First-principles data

Crystal  Space group  Case  Theory  Remark  Result
monoclinic ZrO2  -  Y_Zr-C_O, charge +2, spin 1/2, on the O site with 3 Zr at a mean 2.09 Å, about C1 symmetry, nucleus: C with 2 O at 1.37 to 1.40 Å, 2 Zr at 2.31 to 2.54 Å and 1 Y at 2.67 Å, part of the defect and with the most spin  PBEsol on HSE06 geometries  -  isotropic ¹³C hyperfine coupling constant 59.2 MHz; dipolar ¹³C hyperfine coupling constant T (A∥ = a_iso + 2T) 48.0 MHz; N↑ − N↓ in the atom's Voronoi cell 0.455 electrons
amorphous In-Ga-Zn oxide (In:Ga:Zn = 3:1:1)  -  In atom (bonded to 5 O; 2.83 Å from the defect) at interstitial H (charge +1; as a hydroxyl; nearest metals In at 2.6 Å, In at 2.6 Å, In at 2.6 Å, Ga at 2.7 Å and In at 2.8 Å)  r²SCAN  not checked against measurements; a learned potential made the glass; includes a lasting rearrangement of the glass; without the cell's charged background, about 0.2 eV higher per unit of positive charge; with the core hole its sign may differ  initial-state In 1s core-level shift (CLS) from the mean In binding energy in the defect-free film -0.06 eV; change in the atom's initial-state In 1s binding energy on introducing the defect -0.21 eV
Si–Br bond rupture by F⁻(aq) in the post-halogen-etch silicon model cluster Si(SiH3)3–Br  -  no additional explicit waters, 1 M etchant, direct pathway without adduct formation  PBE0-D3(BJ)/SMD//B3LYP-D4  this method missed its lab check; the change with temperature is unreliable; rough, as its top isn't a saddle; with so few waters the barrier may be far off  log10 k (Eyring, per bond, k in s⁻¹, 80 °C, 1 M etchant) 8.8
lone Ag adatom on Cl/Si(111) with every first-layer Si atom bearing one Cl  -  -  r2SCAN+rVV10  may depend on the cell and k-mesh  nearest-neighbour distance to Cl at the saddle point for the most facile hop 2.39 Å; perpendicular height at the transition state for the most favourable hop, referenced to the clean surface's highest atom 0.33 Å; magnitude of the adatom's Hirshfeld spin moment at the transition state of the lowest-barrier hop 0.00 μB
conversion of adsorbed HCHO to adsorbed HCO plus adsorbed hydrogen on Ru(0001) covered beforehand by 1.3 COD per nm²  -  1.59 nm² cell, cod: 1,5-cyclooctadiene  r2SCAN+rVV10//rev-vdW-DF2  the same calculation in rev-vdW-DF2 missed its lab check on clean surfaces' barriers; the clean surface's cell may differ in width  change in transition-state energy from the clean surface, with both energies relative to the gas 0.12 eV
the gas-phase dissociative ionization e⁻ + CrO2(OH)(OtBu) → CrO2(OtBu)⁺ + OH + 2 e⁻  -  -  ωB97M-V//ωB97X-D3(BJ)  not checked against measurements  thermodynamic energy threshold E_thr at 0 K 12.84 eV
Si-N bond breaking by H2F3⁻(aq) in SiCN modeled as a Si(CH3)2(NH2)-NHSiH3 cluster  -  with 3 extra explicit water molecules and 1 M etchant, via an associative route  LC-ωPBE-D3(BJ)/SMD//B3LYP-D4  this method missed its lab check  Gibbs free energy of the reactant complex relative to the separated reactants at 25 °C -9.4 kJ mol⁻¹; relative Gibbs energy of TS1 (Si-F bond forming and H transfer, 25 °C, separated reactants taken as zero) 14.4 kJ mol⁻¹; Gibbs energy change from the separated reactants to the first intermediate (adduct) at 25 °C -15.1 kJ mol⁻¹; TS2 free energy referenced to the free reactants (H-transfer step, T = 25 °C) 15.0 kJ mol⁻¹; Gibbs energy ΔG of the 2nd intermediate (addition complex) relative to the infinitely separated reactants at 25 °C -10.6 kJ mol⁻¹; G(TS3, Si-F forming) − G(separated reactants) at 25 °C 26.2 kJ mol⁻¹
Si–O bond cleavage by aqueous F⁻ in the low-k organosilicate cluster model Si(CH3)(OH)2-OSiH3  -  with 2 extra explicit water molecules and 1 M etchant, via an associative route  r2SCAN-D4/SMD//B3LYP-D4  this method missed its lab check; the change with temperature is unreliable  log10 k (Eyring, per bond, k in s⁻¹, 80 °C, 1 M etchant) 5.2
Si2H6 on Co/Si-terminated CoSi(100) with 3.4 preadsorbed CO per nm²  -  simulation cell of 1.17 nm² in the surface plane  rev-vdW-DF2  it may split as it lands  total net Bader charge summed over the adsorbate atoms 0.02 e; change in work function due to adsorption 0.04 eV; top harmonic vibrational frequency of the adsorbed species 2111 cm-1
intermediate (INT) along the aqueous-phase pathway for Ge–O bond breaking by F⁻ in the Ge(OH)3-OGe(OH)3 cluster model of GeO2  -  no further explicit waters, etchant at 1 mol/L, associative path; at this point: adduct  B3LYP-D4/C-PCM  -  Ge–O(leaving group) distance 1.881 Å; Ge–F bond distance (new bond) 1.879 Å; angle of the new bond relative to the bond to the leaving group 179 °
amorphous oxide of In and Zn in the atomic ratio 1:2  -  In atom (bonded to 6 O; 2.40 Å from the defect) at an O vacancy holding two H (charge +2; as one H on metal and a hydroxyl; the missing O was bonded to 1 In and 3 Zn; nearest metals Zn at 1.7 Å, In at 1.9 Å, Zn at 2.2 Å, Zn at 2.7 Å and In at 3.3 Å)  r²SCAN  not checked against measurements; a learned potential made the glass; without the cell's charged background, about 0.2 eV higher per unit of positive charge; with the core hole its sign may differ  initial-state In 1s core-level shift (CLS) from the mean In binding energy in the defect-free film 0.26 eV; change in the atom's initial-state In 1s binding energy on introducing the defect 0.39 eV
polar Pca2₁ phase of HfO2 with 6.25 cat.% Ba and 6.25 cat.% W  -  zero stress, one Hf28Ba2W2O64 SQS supercell, coherent switching path through the t-phase  LDA  not checked against measurements  ferroelectric switching barrier 30.7 meV per formula unit; end-point energy difference of the switching path (final minus initial) at fixed dopant arrangement -14.6 meV per formula unit; ½ΔP on switching, c-axis component 53.2 μC/cm²
amorphous oxide of In and Zn in the atomic ratio 5:1  -  O atom (bonded to 3 In; 3.81 Å from the defect) at two interstitial H from a split H2 (charge 0; as one H on metal and a hydroxyl; the metals nearest to either H are In at 1.8 Å, Zn at 2.3 Å, Zn at 2.4 Å, In at 2.8 Å and In at 2.8 Å)  r²SCAN  such values missed their lab check; a learned potential made the glass  ¹⁷O quadrupole coupling C_Q (eQV_zz/h) 5.47 MHz; EFG tensor asymmetry 0.40
m-Hf0.5Zr0.5O2 (-111) slab in vacuum (P21/c, 6 cation layers)  -  Mg-doped on Hf sites, 1 Mg and 1 O vacancy per 44 Å² cell, Hf and Zr alternating by plane, bare, dopants in the second cation layer  one-shot HSE06 on r2SCAN+rVV10 orbitals and geometries  not checked against measurements; includes a move of the O vacancy to the surface  Mg solution energy with rocksalt MgO as source and monoclinic HfO2 as sink 1.242 eV per Mg
a shorted capacitor of polar (Pca21) Hf0.5Zr0.5O2 (111) between Ru(0001) electrodes  -  6 cation planes thick, ordered alloy, hcp Ru strained to fit the film, abrupt single-domain model, polarization counted from cubic fluorite, with Mo in place of the metal of the electrode's first plane at its top interface, at the top electrode  TASK on r2SCAN+rVV10 geometries  the same calculation in r2SCAN+rVV10 missed its lab check; includes any change in the interface's bonding  electron barrier with polarization pointing away from the electrode minus that with it pointing toward the electrode -0.13 eV
bare CoSi2(111), ending in a Si-Co-Si trilayer  -  surface Co atom (bonded to 7 Si, and to I of the adsorbate; 0.5 Å below the adsorbate-free surface's top heavy atom) beside reacted HfI4 (split into HfI3 (on Co and Si) and I (on Co and Si)), coverage 0.91 per nm²  RPBE ΔSCF on r2SCAN+rVV10 geometries  its lab check passed, but had no case like this; its calibration, in a metal, may not carry over; other products may be lower  Co 2p3/2 binding energy (referenced to the Fermi level, calibrated to one measured line) 778.37 eV
clean Mo(110) surface  -  band of the N-C stretch of CH3 bonded to N (mixed with the N-C stretch of CH2 bonded to two Mo and N; one mode per cell) at the reacting site after the step NMe2* → MeN=CH2* + H* (earlier: NMe2 is adsorbed alone), lateral cell size 1.1 nm²  GGA-PBEsol  such values missed their lab check in r2SCAN+rVV10; the product may have lower forms  ν̃_harm 1149 cm-1
surface step AlH(CH3)2Cl* + Cu* → Al(CH3)2Cl* + CuH* on the Al/Cu-terminated (101) surface of θ-CuAl2  -  -  rev-vdW-DF2  the saddle has no imaginary mode on a rigid slab  Al-H bond length in the transition state (breaking bond) 2.46 Å; H-Cu bond length in the transition state (forming bond) 2.19 Å; net Bader charge of the adsorbate at the transition state -1.57 e; ZPVE correction to the forward barrier height -0.02 eV
perovskite CaTiO3 with 1 Zn for Ti and 2 Nb for Ti in 8 formula units  -  lowest arrangement found, stress-free, space group P1, pseudocubic axes a ≤ b ≤ c  r2SCAN+rVV10  this method missed its lab check; the cell is polar, so this may be a frozen ferroelectric's response  soft-mode frequency along the a axis 78 cm-1; ω_soft (E ∥ b) 63 cm-1; ω_soft (E ∥ c) 63 cm-1; soft-mode fraction of the ionic dielectric constant along a 0.34; ratio of the soft-mode dielectric strength to the ionic permittivity along b 0.25; relative contribution of the soft mode to the lattice dielectric constant along c 0.18
amorphous mixed oxide of indium, gallium and zinc in the atomic proportions 1:3:6  -  O atom (bonded to 2 In and 2 Zn; 3.15 Å from the defect) at two interstitial H from a split H2 (charge 0; as one H on metal and a hydroxyl; the metals nearest to either H are Zn at 1.7 Å, Zn at 1.8 Å, Ga at 2.3 Å, Zn at 2.5 Å and In at 2.7 Å)  r²SCAN  not checked against measurements; a learned potential made the glass; with the core hole its sign may differ  initial-state O 1s core-level shift (CLS) from the mean O binding energy in the defect-free film -0.21 eV; change in the atom's initial-state O 1s binding energy on introducing the defect 0.15 eV
an extra H atom in amorphous TaC  -  mean over cells, without zero-point energy  PBEsol on rescaled r2SCAN geometries  not checked against measurements; the glass itself settled at a site, which makes this unsure; for H in metallic glasses such barriers are mostly above the measured ones; a learned potential made the glass  E_a for diffusion 1.42 eV
wurtzite GaN  -  Zn_Ga-F_N, charge -1, atom: F with 2 Ga at 1.89 to 2.14 Å and 1 Zn at 2.08 Å, part of the defect  r2SCAN ΔSCF  such values missed their lab check, which had only other elements  F 1s XPS chemical shift vs. F on the N site (q = +2) -2.67 eV; initial-state F 1s binding-energy shift with respect to the F_N defect with charge +2 -2.86 eV; core-hole screening contribution to the F 1s binding-energy shift with respect to substitutional F_N with charge +2 0.19 eV
clean InAs(110)  -  band of the symmetric C-H stretch of CH3 bonded to N (one mode per cell) at the reacting site after the step SiMe3(NMe2) → SiMe3* + NMe2*, lateral cell size 1.6 nm²  r2SCAN+rVV10  not checked against measurements; the product may have lower forms  infrared intensity per cell for polarization perpendicular to the surface 0.0 km/mol
V_C near the nitrided SiO2/4H-SiC interface on the polar faces  -  1.3 Å into the 4H-SiC from interface 1, the Si face, (0001), of 4H-SiC against nitrided SiO2, at a site bonded to 4 Si  HISS  one site in one model; the defect moves or rebonds away from this site; the same calculation in HSE06 missed its lab check  Hubbard U of the defect level, U_eff, with q = +1 as the middle charge state 0.43 eV; Hubbard U of the defect level, U_eff, with q = 0 as the middle charge state 0.81 eV
bixbyite In2O3  Ia-3  C on O's site, net spin 1 μB at charge +3 and 0 μB at charge +2  DD-r2SCAN  it has rearranged away from the named sites; a lower state was found; one charge is never the lowest (negative U); the host also self-traps holes; such barriers missed their lab check, and real ones can be far lower  E_b,p (classical, CC diagram, q = +2 before capture) 0.49 eV
diamond-structure Ge (Fd-3m) in which Zn replaces 1.56% of the atoms (N_Zn = 6.8×10²⁰ cm⁻³)  -  neutral dopants on a regular lattice, r2SCAN cell of the dopant-free crystal, SOC off, L valley used for the CBM  LAK on r2SCAN geometries  not checked against measurements  undoped-host Γ-valley offset E_Γ − E_c 0.032 eV; change from undoped to doped in the band-edge-referenced energy of the conduction valley at k = 0 0.017 eV; energy above the CBM of the electron valley 0.81 of the way from the zone center to X, without doping 0.301 eV; Δ(E_valley − E_c), doped minus undoped, for the CB valley at 0.81 of Γ→X -0.004 eV
near-interface P–H complex (P on the Si site) in SiO2/Si(001)  -  Si side of interface 1, d = 2.7 Å  HSE  one site in one model; includes a wider rearrangement of the stack; its depth differs with its charge; not checked against measurements  binding energy with respect to atomic H (positive = exothermic binding), q = +1 → +1 0.93 eV
gas-phase reaction Ir(hfac)(CO) + HI → IrH(hfac)I(CO)  -  hfac: hexafluoroacetylacetonate  ωB97X-D3(BJ)  -  I–H distance in the product (broken bond) 3.02 Å; Mayer bond order of the broken I-H bond in the product 0.05; Ir-I distance in the product (new bond) 2.57 Å; Mayer bond order of the product's new iridium–iodine bond 0.94; Ir-H distance in the product (new bond) 1.53 Å; Mayer bond order of the product's new iridium–hydrogen bond 0.95
amorphous mixed oxide of indium, gallium and zinc in the atomic proportions 3:2:1  -  O atom (neighbours Ga at 1.92 Å (which has 5 O), In at 2.06 Å (5 O), In at 2.12 Å (5 O); 2.67 Å from the defect) at interstitial H (charge -1; as H on metal; nearest metals Zn at 1.7 Å, In at 1.8 Å, In at 2.6 Å, In at 3.3 Å and Ga at 3.7 Å)  r²SCAN  not checked against measurements; a learned potential made the glass; usually not the lowest form at this charge; without the cell's charged background, about 0.2 eV higher per unit of positive charge; with the core hole its sign may differ  initial-state O 1s core-level shift (CLS) from the mean O binding energy in the defect-free film -0.54 eV; change in the atom's initial-state O 1s binding energy on introducing the defect -1.12 eV
diamond:Al (Fd-3m host, 3.12% Al occupancy of the C sites, 5.5×10²¹ dopants per cm³)  -  neutral dopants arranged periodically, fixed undoped r2SCAN cell, without spin-orbit interaction  TASK on r2SCAN geometries  the same calculation in HSE06 missed its lab check  plasma effective mass of holes (undoped host, rigid bands, same carrier density) 0.499 mₑ; unscreened plasma frequency ħω_p (rigid-band model of the undoped host, same hole density) 3.91 eV
amorphous oxide of In and Ga in the atomic ratio 2:1  -  O atom (bonded to 3 In and 1 Ga at 1.93 to 2.28 Å), defect-free quenched configuration #7  HSE06 on r2SCAN geometries  such values missed their lab check; a learned potential made the glass  ¹⁷O quadrupole coupling C_Q (eQV_zz/h) 3.27 MHz
a Ge vacancy near the interface of SiO2 on Si0.5Ge0.5(001) strained to Si  -  9.0 Å into the Si0.5Ge0.5 from interface 2, at a site bonded to 2 Ge + 2 Si, Fermi level at the VBM of Si0.5Ge0.5, against Ge  r²SCAN  one site in one model; not checked against measurements  formation energy (q = +1) 3.59 eV; formation energy (q = -4) 5.29 eV